[DFT-HSE06] Ni2CuGa (P4/mmm): lowest optical phonon at the zone centre (negative if imaginary) = 143.7 cm⁻¹
[PET-MAD-S 1.6+D3(BJ) (machine-learned potential)] Br6MgSr2 (C2/m): lowest optical phonon at the zone centre (negative if imaginary) = 41.23 cm⁻¹